{"compound": "clean (0001) surface of β-Si3N4", "system": "surface N atom (bonded to 2 Si, and to Hf of the adsorbate; 0.2 Å below the adsorbate-free surface's top heavy atom; one of 3 alike) beside intact adsorbed Hf(NEtMe)4, adsorbed at a surface density of 0.67 × 10¹⁴ per cm²", "method": "r2SCAN+rVV10", "remark": "the surface is metastable, as it has a lower form; partly dissociated, with a bond stretched by over 18%", "smallest bonded N–Si distance [Å]": 1.68, "length of the longest nitrogen–silicon bond [Å]": 1.74, "surface–adsorbate N–Hf bond length [Å]": 2.36}